Calculated properties

La8RhIrPt2 in P2/m was studied in DFT (r2SCAN), where its electric field gradient Vzz at Ir equals 25.9 ×10²¹ V/m², its asymmetry parameter of the electric field gradient at Ir equals 0.71, its absolute value of the nuclear quadrupole coupling constant of iridium equals 511 MHz and its max. NQR freq. (Ir) equals 276 MHz. Within DFT (r2SCAN), Ca5PtGe2 in I4/mcm is found to have an electric field gradient Vzz at Pt of -1.87 ×10²¹ V/m² and an asymmetry parameter of the electric field gradient at Pt of 0.00.